Calculated properties

InHS (P-1) | mBEEF | electron band mass 0.36 m₀
ZrSnSe4 (I-4) | GLLB-SC | electron band mass 0.61 m₀
SnSe (P2₁/m) | r2SCAN+rVV10 | electron band mass 0.19 m₀
Ag₂InGaO₄ (P2/c), superlattice period 2 + 2 | WC | electron band mass 0.29 m₀
CuAgAl2O4 (R-3m), 1 + 1 superlattice | mBJ | electron band mass 0.94 m₀
B₂AsP (P4̄m2), superlattice period 2 + 2 | DFT (r2SCAN) | electron band mass 0.32 m₀
Cd₃MgS₄ (R3m) | DFT (r2SCAN) | electron band mass 0.19 m₀
Sc₂InAlN₄ (Pm) | DFT (r2SCAN) | electron band mass 0.27 m₀
NaTaO3 (R3c) | DFT (r2SCAN) | electron band mass 0.58 m₀
In2AlGaSe6 (R3m), 1 + 1 superlattice | r2SCAN+D3(BJ) | electron band mass 0.16 m₀
SrCu₂O₂ (I4₁/amd) | optB88-vdW (remark: doubtful: the result may owe much to the strain of another method's geometry) | electron band mass 1.26 m₀
BaCaO₄ (Cmme), superlattice period 2 + 2 | DFT (r2SCAN) | electron band mass 0.69 m₀
LaLuO₃ (P2/c), superlattice period 2 + 2 | TPSS | electron band mass 1.76 m₀
Na₄SiGeO₆ (Cm), superlattice period 2 + 2 | DFT (LDA) | electron band mass 0.46 m₀
AgAuAl2S4 (P3m1), 1 + 1 superlattice | DFT (r2SCAN) | electron band mass 0.38 m₀
beta-cristobalite-type GeO₂ (I4̄2d) | DFT (r2SCAN) | electron band mass 0.48 m₀
RbAlAsH (R3m) | TASK (remark: doubtful) | electron band mass 0.39 m₀
CdZn5Se6 (R3) | GLLB-SC | electron band mass 0.12 m₀
Ca₂MgH₆ (P3̄m1) | hybrid DFT (HSE06) (remark: doubtful) | electron band mass 0.45 m₀
SrYO2Br (I4mm) | vdW-DF2 | electron band mass 0.46 m₀
SnSi₃ (I4̄2d) | SCAN | electron band mass 0.26 m₀
cubic CaGeO₃ perovskite (Pm3̄m) | HISS | electron band mass 0.27 m₀
CsAlBiH (P3m1) | HLE16 | electron band mass 0.09 m₀
AgC₂N₃ (Cmcm) | rev-vdW-DF2 (remark: doubtful: it relaxed to a cell whose proportions differ from the given one's by over 8%) | electron band mass 0.40 m₀